Simulation summary

- Na2HfF6 (space group P-31m): DD-r²SCANH computed direct band gap 13.49 eV
- C₂₀H₁₄S₂ (space group P2₁/c, No. 14), pressure: 1 GPa: HSE06+D3 computed direct band gap 1.716 eV